Calculated properties

1. ZrAl4C4 (space group P-3m1, trigonal), interstitial F: r²SCAN binding energy of an extra fluorine atom to the host lattice 1.31 eV, ΔV on adding one F atom 7.1 Å³, difference in total cell magnetic moment (with minus without one interstitial F atom) 0.00 μ_B
2. CoSi4 (space group I4/mmm, tetragonal), interstitial F: r²SCAN (remark: with a doubt in its output) binding energy of an extra fluorine atom to the host lattice 2.06 eV
3. IrB (space group P-6m2), interstitial F: r²SCAN (remark: with the framework broken) binding energy of an extra fluorine atom to the host lattice -1.21 eV
4. ordered MgTe0.5Se0.5 (space group R3m, rhombohedral), interstitial F: r2SCAN+rVV10 (remark: may include the filling of a band) binding energy of an extra fluorine atom to the host lattice 3.38 eV
5. CoNi3Si4 (space group P21/m), interstitial F: r²SCAN binding energy of an extra fluorine atom to the host lattice -0.37 eV, ΔV on adding one F atom 15.0 Å³, difference in total cell magnetic moment (with minus without one interstitial F atom) 0.00 μ_B
6. AgSn2Sb3 (space group Cc), interstitial F: r2SCAN+rVV10 binding energy of an extra fluorine atom to the host lattice 3.06 eV, ΔV on adding one F atom -2.5 Å³, difference in total cell magnetic moment (with minus without one interstitial F atom) 0.00 μ_B
7. Ti5Si (space group R32, rhombohedral), interstitial F: r²SCAN binding energy of an extra fluorine atom to the host lattice 3.47 eV, ΔV on adding one F atom 22.7 Å³, difference in total cell magnetic moment (with minus without one interstitial F atom) 0.02 μ_B
8. Y3AlN (space group Pm-3m, cubic), interstitial F: r²SCAN binding energy of an extra fluorine atom to the host lattice 4.02 eV, ΔV on adding one F atom 5.7 Å³, difference in total cell magnetic moment (with minus without one interstitial F atom) 0.00 μ_B
9. Ti8C3N2 (space group C2/m, monoclinic), interstitial F: r²SCAN binding energy of an extra fluorine atom to the host lattice 4.20 eV, ΔV on adding one F atom 2.7 Å³, difference in total cell magnetic moment (with minus without one interstitial F atom) 0.00 μ_B
10. Co7Ge (space group Pmm2), interstitial F: r²SCAN binding energy of an extra fluorine atom to the host lattice -0.45 eV, ΔV on adding one F atom 16.2 Å³, difference in total cell magnetic moment (with minus without one interstitial F atom) 0.91 μ_B
11. Mg4Te3S (space group Pmm2), interstitial F: r2SCAN+rVV10 (remark: may include the filling of a band) binding energy of an extra fluorine atom to the host lattice 3.59 eV
12. MgZr3N (space group Pm-3m, cubic), interstitial F: r²SCAN binding energy of an extra fluorine atom to the host lattice 3.60 eV, ΔV on adding one F atom 3.3 Å³, difference in total cell magnetic moment (with minus without one interstitial F atom) 0.00 μ_B
13. SrMg5Ge2 (space group Immm), interstitial F: DFT-LDA binding energy of an extra fluorine atom to the host lattice 5.04 eV, ΔV on adding one F atom 5.0 Å³, difference in total cell magnetic moment (with minus without one interstitial F atom) 0.00 μ_B
14. ScNbP (space group Pnma, orthorhombic), interstitial F: DFT-LDA binding energy of an extra fluorine atom to the host lattice 3.76 eV, ΔV on adding one F atom 8.6 Å³, difference in total cell magnetic moment (with minus without one interstitial F atom) 0.00 μ_B
15. Pd5Si (space group C2/m, monoclinic), interstitial F: r²SCAN binding energy of an extra fluorine atom to the host lattice 0.74 eV, ΔV on adding one F atom 15.6 Å³, difference in total cell magnetic moment (with minus without one interstitial F atom) 0.00 μ_B
16. Hf4CN3 (space group R-3m, rhombohedral), interstitial F: r²SCAN binding energy of an extra fluorine atom to the host lattice 0.31 eV, ΔV on adding one F atom 11.6 Å³, difference in total cell magnetic moment (with minus without one interstitial F atom) 0.00 μ_B
17. Zr6N (space group P-31m, trigonal), interstitial F: r²SCAN binding energy of an extra fluorine atom to the host lattice 4.50 eV, ΔV on adding one F atom 4.2 Å³, difference in total cell magnetic moment (with minus without one interstitial F atom) 0.00 μ_B
18. Mn3C2 (space group R-3c, rhombohedral), interstitial F: r²SCAN (remark: with a doubt in its output) binding energy of an extra fluorine atom to the host lattice 0.41 eV
19. Zr6As2O (space group C2/m), interstitial F: GGA-PBEsol binding energy of an extra fluorine atom to the host lattice 3.43 eV, ΔV on adding one F atom 3.3 Å³, difference in total cell magnetic moment (with minus without one interstitial F atom) 0.00 μ_B
20. Mg3BN3 (space group P63/mmc), interstitial F: r²SCAN (remark: may include the filling of a band) binding energy of an extra fluorine atom to the host lattice 2.19 eV
21. H-type La2Si2O7 (space group P-1, triclinic), interstitial F: r²SCAN binding energy of an extra fluorine atom to the host lattice 0.84 eV, ΔV on adding one F atom 5.3 Å³, difference in total cell magnetic moment (with minus without one interstitial F atom) 1 μ_B
22. Hf3Sn (space group I4/mmm, tetragonal), interstitial F: r²SCAN binding energy of an extra fluorine atom to the host lattice 3.05 eV, ΔV on adding one F atom 7.0 Å³, difference in total cell magnetic moment (with minus without one interstitial F atom) 0.00 μ_B
23. Ta3Ga2N (space group P4132, cubic), interstitial F: r²SCAN binding energy of an extra fluorine atom to the host lattice 0.49 eV, ΔV on adding one F atom 11.1 Å³, difference in total cell magnetic moment (with minus without one interstitial F atom) 0.00 μ_B
24. CuAg (space group P4/nmm, tetragonal), interstitial F: r²SCAN binding energy of an extra fluorine atom to the host lattice 1.25 eV, ΔV on adding one F atom 17.3 Å³, difference in total cell magnetic moment (with minus without one interstitial F atom) 0.00 μ_B
25. ordered TiGe0.5Si1.5 (space group C2221, orthorhombic), interstitial F: r²SCAN binding energy of an extra fluorine atom to the host lattice 0.68 eV, ΔV on adding one F atom 15.0 Å³, difference in total cell magnetic moment (with minus without one interstitial F atom) 0.00 μ_B
26. anti-NiAs-type NbN, interstitial F: r²SCAN binding energy of an extra fluorine atom to the host lattice -1.09 eV, ΔV on adding one F atom 11.1 Å³, difference in total cell magnetic moment (with minus without one interstitial F atom) 0.00 μ_B
27. Co13Pt3 (space group P-6m2, hexagonal), interstitial F: r²SCAN binding energy of an extra fluorine atom to the host lattice 0.68 eV, ΔV on adding one F atom 15.1 Å³, difference in total cell magnetic moment (with minus without one interstitial F atom) 1.02 μ_B
28. L12 Cu3Al, interstitial F: r²SCAN binding energy of an extra fluorine atom to the host lattice 0.57 eV, ΔV on adding one F atom 16.0 Å³, difference in total cell magnetic moment (with minus without one interstitial F atom) 0.00 μ_B
29. L12 Ni3Ge (space group Pm-3m), interstitial F: r²SCAN binding energy of an extra fluorine atom to the host lattice -1.36 eV, ΔV on adding one F atom 16.1 Å³, difference in total cell magnetic moment (with minus without one interstitial F atom) 1.94 μ_B
30. Cr5N6 (space group P63/mcm, hexagonal), interstitial F: r²SCAN (remark: with the framework broken) binding energy of an extra fluorine atom to the host lattice -1.28 eV
31. V8C7 (space group P4332), interstitial F: GGA-PBEsol binding energy of an extra fluorine atom to the host lattice 2.33 eV, ΔV on adding one F atom 5.2 Å³, difference in total cell magnetic moment (with minus without one interstitial F atom) 0.00 μ_B
32. Ni7B3 (space group P63mc), interstitial F: r²SCAN binding energy of an extra fluorine atom to the host lattice -1.15 eV, ΔV on adding one F atom 11.2 Å³, difference in total cell magnetic moment (with minus without one interstitial F atom) 0.00 μ_B